compound  system  method  remark  result
cleavage of adsorbed cyclo[CH(SiI)CHCHCHCH] into adsorbed cyclopentadienyl and adsorbed SiI on the Si-terminated TaSi2(10-12) surface  -  r2SCAN+rVV10//rev-vdW-DF2  the same calculation in rev-vdW-DF2 missed its lab check; only an estimate, as no saddle converged  activation energy from the adsorbed reactant 0.73 eV
the reaction cyclo[C(CH(CH3)2)CH(O)CHC(CH3)CHCH]* → cyclo[C(CH(CH3)2)CH(O)CHC(CH2)CHCH]* + H* on Ru(0001)  -  optB88-vdW//rev-vdW-DF2  the same calculation in rev-vdW-DF2 missed its lab check  activation energy from the adsorbed reactant 0.25 eV
reaction Mo(PhEt)* → Mo(cyclo[C(CHCH3)CHCHCHCHCH])* + H* on Mo(110)  PhEt: ethylbenzene  optB88-vdW//rev-vdW-DF2  the same calculation in rev-vdW-DF2 missed its lab check  activation energy from the adsorbed reactant 0.55 eV
splitting of surface-bound CH3 into surface-bound CH2 and one hydrogen adatom on the silicon/titanium-terminated (131) face of C54 TiSi2 (a-axis shortest, c-axis longest)  -  optB88-vdW//rev-vdW-DF2  the same calculation in rev-vdW-DF2 missed its lab check  activation energy from the adsorbed reactant 0.83 eV
CH2C(O)O(ads) → CH2(ads) + CO2(ads) on Co(0001)  -  optB88-vdW//rev-vdW-DF2  the same calculation in rev-vdW-DF2 missed its lab check  activation energy from the adsorbed reactant 0.73 eV
CH3N(C)CH3(a) → CH3N(C)CH2(a) + H(a) on the W(110) facet  -  RPBE//rev-vdW-DF2  -  activation energy from the adsorbed reactant 0.79 eV
surface reaction Co(CH3N(CH2)CH2CH2N(CH3)CH3)(ads) → Co(ads) + CH3N(CH2)CH2CH2N(CH3)CH3(ads) on CoAl(110), Al/Co-terminated  -  optB88-vdW//rev-vdW-DF2  the same calculation in rev-vdW-DF2 missed its lab check; the program warned about an electronic state; DFT didn't follow the whole path; the saddle is mainly another motion than the bond's breaking  activation energy from the adsorbed reactant 1.42 eV
bond scission in SiI3N(CH3)2* yielding SiI2N(CH3)2* + I* on hexagonal MoSi2(10-11) terminated by Si atoms  -  rev-vdW-DF2  this method missed its lab check; the surface itself rearranges  activation energy from the adsorbed reactant 0.20 eV; E_TS − E(gas-phase reactant) -0.66 eV
the reaction CH3C(O)CC(CH3)O* → CH3C(C)O* + CH3CO* on Ru/Si-terminated CsCl-type RuSi(110)  -  r2SCAN+rVV10//rev-vdW-DF2  the same calculation in rev-vdW-DF2 missed its lab check  activation energy from the adsorbed reactant 0.99 eV
CHCHCHC(ads) → CHCHC(ads) + CH(ads) on Ir(111)  -  rev-vdW-DF2  this method missed its lab check  activation energy from the adsorbed reactant 0.89 eV
CCOH(a) → CCO(a) + H(a) on the Rh(211) facet  -  r2SCAN+rVV10//rev-vdW-DF2  the same calculation in rev-vdW-DF2 missed its lab check; the slab's lower magnetic state isn't used  activation energy from the adsorbed reactant 1.15 eV
reaction Ir(Cp)* → Ir* + (Cp)* on Si-terminated IrSi(011) (axes b < a < c)  -  optB88-vdW//rev-vdW-DF2  the same calculation in rev-vdW-DF2 missed its lab check; a much lower path may exist; DFT didn't follow the whole path  activation energy from the adsorbed reactant 1.76 eV
CH3C(CH2)NC(CH3)N(ads) → CH3C(CH2)N(ads) + CH3CN(ads) on Cu(111)  -  RPBE//rev-vdW-DF2  -  activation energy from the adsorbed reactant 1.45 eV
CH3NCH2* → CH3NCH* + H* on N/Ti-terminated TiN(100)  -  RPBE//rev-vdW-DF2  -  activation energy from the adsorbed reactant 1.29 eV; E_TS − E(gas-phase reactant) 1.02 eV
the reaction SiClF2* → SiF2* + Cl* on Si-terminated NiSi2(111)  -  RPBE//rev-vdW-DF2  -  activation energy from the adsorbed reactant 0.98 eV
CCHC(CHC)CHC(ads) → CCHCCHC(ads) + CHC(ads) on Ni(111)  -  r2SCAN+rVV10//rev-vdW-DF2  the same calculation in rev-vdW-DF2 missed its lab check  activation energy from the adsorbed reactant 1.18 eV